r²SCAN run on Ni3CuAl4 in No. 47 finished: a-axis lattice constant = 2.891 Å, b = 4.074 Å, c-axis length = 8.149 Å
r²SCAN run on Ti2Rh9Zn in No. 123 finished: a-axis lattice constant = 3.809 Å, c-axis length = 11.46 Å
GGA-PBEsol run on Ba2Pd3AuIn4 in No. 21 finished: a-axis lattice constant = 6.816 Å, b = 6.866 Å, c-axis length = 10.43 Å
r2SCAN+D3(BJ) run on ordered W0.5Mo0.5S1.5Te0.5 in No. 160 finished: a-axis lattice constant = 3.252 Å, c-axis length = 38.38 Å
r²SCAN run on rhombohedral perovskite BiAlO3, Nb_Bi center, sublattice concentration 1/8 finished: a-axis lattice constant = 5.351 Å, c-axis length = 13.31 Å, mean distance between the dopant and its 6 nearest neighbours = 2.232 Å, volumetric strain based on volume per atom = -1.138 %
HSE06 run on Li3ClI2 in No. 44 finished: a-axis lattice constant = 4.325 Å, b = 13.04 Å, c-axis length = 6.023 Å, mass density = 3.033 g cm⁻³, average nearest-neighbor distance = 2.514 Å, minimum atomic pair distance r_min = 2.374 Å
r²SCAN run on Nb3Mo13 in Amm2 finished: a-axis lattice constant = 8.990 Å, b = 6.352 Å, c-axis length = 8.977 Å
r²SCAN run on Pb6S5Te in No. 10, Sb_Te center, sublattice concentration 1/4 finished: a-axis lattice constant = 7.408 Å, b = 4.290 Å, c-axis length = 10.48 Å, mean distance between the dopant and its 6 nearest neighbours = 3.072 Å, volumetric strain based on volume per atom = -0.759 %
r²SCAN run on Sr2Ca2Au in No. 12 (remark: doubtful: the cell's symmetry or starting geometry may have kept it from a lower structure) finished: a-axis lattice constant = 8.373 Å, b = 13.70 Å, c-axis length = 8.128 Å
r²SCAN run on Sc3InAl2N6 in No. 47, Hg_Al center, sublattice concentration 1/8 finished: a-axis lattice constant = 3.124 Å, b = 4.465 Å, c-axis length = 9.393 Å, mean distance between the dopant and its 6 nearest neighbours = 2.400 Å, volumetric strain based on volume per atom = 2.533 %
r²SCAN run on MgNi6Ga8 in R-3 finished: a-axis lattice constant = 7.036 Å, c-axis length = 14.50 Å
r²SCAN run on AgInTe2 in I-42d, Hf substituting for Ag, 1 in 10 finished: a-axis lattice constant = 6.531 Å, c-axis length = 12.99 Å, mean distance between the dopant and its 4 nearest neighbours = 2.791 Å, volumetric strain based on volume per atom = 1.610 %
r²SCAN run on ScHf5N6 in No. 12 finished: a-axis lattice constant = 5.534 Å, b = 9.580 Å, c-axis length = 5.533 Å
r²SCAN run on Ta2NbWRu2 in No. 65 finished: a-axis lattice constant = 4.467 Å, b = 13.56 Å, c-axis length = 3.185 Å, mass density = 14.48 g cm⁻³, average nearest-neighbor distance = 2.741 Å, minimum atomic pair distance r_min = 2.741 Å
HSE06 run on Mg2Sn2GeO8 in No. 12 finished: a-axis lattice constant = 11.68 Å, b = 3.092 Å, c-axis length = 9.832 Å, mass density = 5.314 g cm⁻³, average nearest-neighbor distance = 1.950 Å, angle β between the conventional lattice vectors a and c = 121.1 degrees
r²SCAN run on Ag4Cu in No. 139 finished: a-axis lattice constant = 2.862 Å, c-axis length = 19.68 Å